Calculated properties

At the HSE12 level, the (001) surface of TaGe (P213) (5.1 Å film) (remark: doubtful: it includes the strain energy of another functional's geometry) shows a surface formation energy of 2.08 J/m^2.

At the HSE level, the (10-11) surface of Mg6PtAg2 (P-3m1) (14.7 Å film) shows a density of states within about 0.2 eV of the Fermi energy of 0.347 states/eV per atom.

At the HSE06@PBE level, rhombohedral AsSe₃Tl₃ (R3m, rhombohedral) shows a calculated smallest valence-to-conduction band gap at the same k-point of 1.195 eV. Experiment gives it a band gap of 1.3 eV.

According to HSE, a neutral O interstitial in Y6PtIn2 (P-62m) (27-atom cell) has a density of states within about 0.4 eV of the Fermi energy of 0.840 states/eV per atom.

At the r²SCAN level, O_N (site 7 of 7) in monoclinic Al₃GaIn₃N₇ (Cm, monoclinic) (1 in 21) shows a lattice parameter along the a axis of 14.50 Å, a cell parameter along the b axis of 3.272 Å, a c-axis length of 8.035 Å, an average nearest-neighbor distance at the 4-coordinate dopant site of 2.064 Å and a relative change in volume per atom of 0.464 %.

According to r²SCAN, a (001)-oriented surface of monoclinic Au₆CrPd₂ (C2/m, monoclinic) (12.1 Å film) (remark: not the ground state) has a density of states within about 0.2 eV of the Fermi energy of 0.461 states/eV per atom, a spin polarization P close to the Fermi level of 33.14 % and a largest local magnetic moment (spin contribution) of 3.771 Bohr magnetons.

According to GGA-PBEsol, a (112̄0)-oriented surface of rhombohedral HNSr₂ (R3̄m, rhombohedral) (13.2 Å film) has an electron affinity of 1.37 eV.

At the r2SCAN+SOC level, Cl substituting for S (site 2 of 6) in NbW3S6Te2 (P3m1) (1 in 18) shows a density of states within about 0.4 eV of the Fermi energy of 0.225 states/eV per atom.

At the v2-sregTM level, a (010)-oriented surface of orthorhombic Pu (Fddd, orthorhombic) (9.7 Å film) shows an electron work function of 3.34 eV.

At the r²SCAN level, WV2O5N (Cm) (middle pair) shows a density of states within about 0.4 eV of the Fermi energy of 0.218 states/eV per atom, a spin polarization P close to the Fermi level of 98.67 %, a net spin magnetisation per cell of 6 Bohr magnetons and a largest local magnetic moment (spin contribution) of 1.547 Bohr magnetons.

According to HSE, the (100) surface of RbGdTe4 (P4/nbm) (10.1 Å film) has a calculated VBM–CBM gap of 1.49 eV.

At the r²SCAN level, ZrNiInSe3 (Cmcm) shows a density of states within about 0.4 eV of the Fermi energy of 0.544 states/eV per atom.